Computed values

formula, space group, theory, remark, "energy of mixing ΔE_mix (reference states: TiN and HfN, both in space group Fm-3m) [meV/atom]"
HfTi3N4, #221, DFT-PBEsol, doubtful: it includes the strain energy of another functional's geometry, 37.57